Simulation summary

At the r2SCAN+SOC level, PbSnI4 [C2/m] shows a valence spin splitting of 0.00 meV, a valence spin splitting coefficient α of 0.00 eV Å, a conduction spin splitting of 0.00 meV and a conduction spin splitting coefficient α of 0.00 eV Å. According to r2SCAN+SOC, trigonal AgAlSe2 (silver aluminium selenide) [P3m1, No. 156] has a valence spin splitting of 10 meV and a conduction spin splitting of 0.00 meV.